Simulation summary

formula, space group, case, method, remark, result
Cd3Mg2S3Se2, Imm2, "sulfur-site arsenic (AsS) (site 2 of 3), 1-in-9 replacement", DFT (LDA), -, net spin moment of the cell 0.999 μB; largest spin moment on one atom 0.601 μB
1T-NbS2, P-3m1, -, hybrid DFT (HSE06), -, density of states within about 0.4 eV of the Fermi level 0.454 states/eV per atom
Sn5GaMn6Zr, P-6m2, "neutral vacancy on the tin sublattice (VSn) (site 1 of 4), 39-site supercell", r2SCAN+rVV10, doubtful, net spin moment of the cell 61.97 μB
Ti3CoNi2, Immm, -, vdW-DF2, doubtful: it includes the strain energy of another functional's geometry, energy of mixing from TiCo and TiNi in the Immm structure 8.946 meV/atom
AlB2-type TaB2, P6/mmm, "Hf substituting for Ta, 1 in 8", DFT (r2SCAN), -, density of states within about 0.4 eV of the Fermi level 0.294 states/eV per atom
In3Ag3Ni4, P-3m1, "neutral vacancy on the nickel sublattice (VNi) (site 2 of 2), 30-atom cell, μi = μi(pure element)", SevenNet-0 (machine-learned potential), -, formation energy -0.1 eV
GaInO2, R-3m, -, OFR2, doubtful: it includes the strain energy of another functional's geometry, formation energy -1.5 eV/atom
LaCaPTe, R3m, "neutral vacancy on the lanthanum sublattice (VLa), 28-site supercell", DFT (r2SCAN), "doubtful: the moment doesn't fit the electron count, so bands are partly filled on this k-mesh", net spin moment of the cell 2.498 μB; largest spin moment on one atom 0.493 μB